A surface Al atom (bonded to 3 O and F, and to Cl of the adsorbate; 1.4 Å below the adsorbate-free surface's top heavy atom) beside intact adsorbed BCl3 on amorphous Al2O3 with 7.2 F per nm² (coverage 0.90 per nm²) was studied in PBEsol ΔSCF on r2SCAN+rVV10 geometries (remark: its lab check passed, but had no case like this; one small patch, and a learned potential made the glass; the surface is metastable, as it has a lower form; partly dissociated, with a bond stretched by over 18%; its calibration, in a metal, may not carry over; at best metastable, as a reacted form is lower; a bond of the surface opens), where its Al 2p3/2 binding energy (referenced to the vacuum level of the adsorbate-free surface, calibrated to one measured line) equals 81.32 eV.